First-principles data

We ran PBE0-D3(BJ)//ωB97X-D3(BJ) on the splitting of a free HN₃ molecule into neutral NNN and H fragments (parent molecule: hydrazoic acid) (remark: not checked against measurements) and found that its bond dissociation energy at 0 K is 3.69 eV.
We ran optB88-vdW on rev-vdW-DF2 geometries on an ordered monolayer of the thiol C8H18S (R-SH → RS* + ½ H2, R = octyl) on pristine (110) facet of W (packing density 4.72 molecules/nm², 1 per supercell) (remark: not checked against measurements; noisy by about 0.05 eV) and found that its work function of the uncoated surface is 5.07 eV.
We ran CCSD(T)-corrected RPA+rSE//r²SCAN+rVV10 on SiH₄ on α-quartz SiO₂(0001) with 9.7 geminal silanols per nm² (adsorbed without dissociation, 0.70/nm²) (remark: not checked against measurements) and found that its adsorption energy (negative if bound) is -0.17 eV.
When the reaction Al(acac)* → Al* + acac* on Al-terminated θ-CuAl2(001) precovered with 10.9 O per nm² (1.46 nm² cell, acac: acetylacetonate) is calculated with rev-vdW-DF2 (remark: the layer has a lower arrangement that the search missed; the saddle has no imaginary mode on a rigid slab; the surface itself rearranges; counts from the reactant's rearranged layer; the top may be too high, as its layer is in a higher form than the reactant's; may include a further rebuilding of the surface; the barrier may be too low, as DFT didn't follow the whole path), the Al-O distance in the transition state (breaking bond) is 2.85 Å, the net Bader charge on the adsorbate in the transition state is 0.16 e and the zero-point correction to the forward barrier is -0.04 eV.
When O at an interstitial site in elemental silicon-I (charge 0, C2 symmetry, local vibrational mode: the 2nd highest of 2, mostly of atoms other than the defect's O) is calculated with HSE06 at r²SCAN's lattice, the harmonic wavenumber (64-site cell, one k-point) is 634 cm-1.
We ran HSE06 on V_OH defect (one H inside an O vacancy) in a-In-Ga-Zn-O with In:Ga:Zn = 10:1:1 (mean over sites, Fermi level at the conduction band minimum, against ½O₂ and ½H₂) (remark: a learned potential made the glass; not checked against measurements) and found that its formation energy (charge +1) is 2.70 eV.
We ran rev-vdW-DF2 on HCl adsorbed on Mo(110) precovered with 8.0 N per nm² (1.12 nm² cell) (remark: this method missed its lab check on clean surfaces; an adsorbed state may be short-lived; it binds differently on the clean surface) and found that its change in adsorption energy from the clean surface (positive if weaker) is 0.05 eV.
When a Zr interstitial in monoclinic zirconium oxide (charge -1, spin 1/2, about C1 symmetry, nucleus: O with 4 Zr at 2.14 to 2.26 Å, 2.15 Å from the atom with the most spin) is calculated with HSE06, the principal ¹⁷O hyperfine value (smallest in size) is -2.72 MHz, the principal ¹⁷O hyperfine value (middle in size) is -3.68 MHz, the principal ¹⁷O hyperfine value (largest in size) is -10.2 MHz and the core-polarization part of the isotropic ¹⁷O hyperfine coupling is 1.07 MHz.